DFT results

compound & symmetry & method & volume [Å³ per atom] \\
\hline
Zn₂Hg₂SSe₃ & R3m & PBEsol & 24.6 \\